[vdW-DF-cx] Ti3Ca2BaF18 (Immm) (remark: doubtful: it includes the strain energy of another functional's geometry): formation energy = -3.84 eV/atom
[PBEsol] ordered VZn0.5Hg1.5Ga (Fmmm): formation energy = 0.13 eV/atom
[LDA] Cd4Zn4Se7Te (P3m1) (remark: doubtful: it includes the strain energy of another functional's geometry): formation energy = -0.52 eV/atom
[OFR2] Al5Ir6Zr (Cmmm) (remark: doubtful: it includes the strain energy of another functional's geometry): formation energy = -0.92 eV/atom
[PBEsol] Mg12RbCs2As9 (Cmmm): formation energy = -0.65 eV/atom
[r2SCAN] SnZn2Sc2 (P4/mbm): formation energy = -0.51 eV/atom
[HSE06] Bi3Ca4SbO14 (C2/m): formation energy = -1.83 eV/atom
[MACE-MPA-0 (machine-learned potential)] Ga6Cu4Y (P-6m2): formation energy = -0.24 eV/atom
[PBEsol] GaW3 (Pm-3n): formation energy = 0.03 eV/atom
[revTPSS] cobalt antimony sulfide (P21/c) (remark: doubtful: it includes the strain energy of another functional's geometry): formation energy = -0.38 eV/atom
[r2SCAN] ZrRh3Ge2 (P63/mmc): formation energy = -0.81 eV/atom
[HSE06+D3(BJ)] ordered TaWS3.5Se0.5 (Cm) (remark: doubtful: it includes the strain energy of another functional's geometry): formation energy = -1.10 eV/atom
[PBEsol] ZnMg4CdTe6 (Cm): formation energy = -0.67 eV/atom
[rev-vdW-DF2] Cu2LuSi2 (I4/mmm) (remark: doubtful: it includes the strain energy of another functional's geometry): formation energy = -0.49 eV/atom
[rVV10] sodium hexachlorozirconate (R-3): formation energy = -2.04 eV/atom; vs measured: Na2ZrCl6 (P-3m1): formation enthalpy = -1835 kJ/mol (298 K)
[PET-OMAD-S (machine-learned potential)] Na2Li2CaBi2 (R-3m): formation energy = -0.61 eV/atom